tetragonal Ag2PdCa3 (P4/mmm) was studied in DFT-PBEsol (remark: doubtful), where its density of states within about 0.2 eV of the Fermi level equals 0.514 states/eV per atom.
monoclinic AuRbCsP (P21/m) was studied in DFT-r2SCAN (remark: doubtful), where its mean electronic relative permittivity equals 6.057 and its long-wavelength refractive index (mean over directions) equals 2.461.
Within DFT-HSE06, orthorhombic ScCa2O3 (Immm) is found to have a formation energy of -2.9 eV per atom.
Within DFT-PBEsol, cubic manganese hexafluorozirconate (Fm-3m) ((001)-plane biaxial strain: +1%, cell clamped out of plane) is found to have a magnetic moment of 0.6 μB per atom.
tetragonal SnRh2Ti (I4/mmm) was studied in DFT-PBEsol, where its elastic Debye temperature equals 377.9 K.
cubic BiIrTi6 (Pm-3) (+1.5% (001) biaxial strain) was studied in DFT-HSE06, where its lowest optical phonon at the zone centre (negative if imaginary) equals 90.14 cm⁻¹.
Sc7In (Fm-3m) was studied in sX-LDA, where its density of states within about 0.2 eV of the Fermi level equals 0.887 states/eV per atom.
SiBiTe3 (R-3) was studied in r2SCAN+D3(BJ), where its formation energy equals -0.2 eV per atom.
Within PBEsol+D3(BJ), tetragonal Al2CuAuSe4 (I-4) is found to have a volume of 22 Å³ per atom.
trigonal ordered Ba0.5Sr0.5Ga2O4 (P-31m) was studied in DFT-HSE06, where its formation energy equals -2.3 eV per atom.
monoclinic LuS2 (C2/m) was studied in MACE-MPA-0+D3(BJ) (machine-learned potential), where its volume equals 21 Å³ per atom.
Within DFT-HSE06, tetragonal ordered ZnSe0.2Te0.8 (I-4m2) is found to have a theoretical smallest direct gap of 2.090 eV.